compound & symmetry & system & functional & remark & result \\
\hline
monoclinic MgCdHgZnS4 & Pm & - & BEEF-vdW & without LO-TO splitting & highest zone-center phonon frequency 341 cm⁻¹ \\
monoclinic Mg3Zn3S2Te2Se2 & Cm & - & PET-MAD-S 1.6 (machine-learned potential) & - & bulk modulus 50 GPa \\
TiPt5 & Cmmm & - & r2SCAN+rVV10 & - & volume 15.0 Å³ per atom \\
cubic HfTi3P4 & Pm-3m & - & HSE06 & - & density of states within about 0.2 eV of the Fermi level 0.530 states/eV per atom \\
rhombohedral Pb4SnS4Se & R-3m & +2% (0001) biaxial strain, out-of-plane dimension fixed & PET-MAD-S 1.6 (machine-learned potential) & without LO-TO splitting & highest zone-center phonon frequency 239 cm⁻¹ \\
monoclinic Ag2BiAsO6 & C2 & - & PET-OMat-S (machine-learned potential) & - & lowest optical phonon at the zone centre (negative if imaginary) 57.38 cm⁻¹ \\
trigonal Zr3SSe5 & P3m1 & biaxially strained by +1% in the (0001) plane & DSH & - & computed band gap 1.22 eV \\
α-AgGaO2 & R-3m & +2% [11-20] uniaxial strain, lateral dimensions fixed & r2SCAN & - & energy relative to the unstrained cell 3.665 meV/atom; uniaxial stress, positive in tension 4.775 GPa \\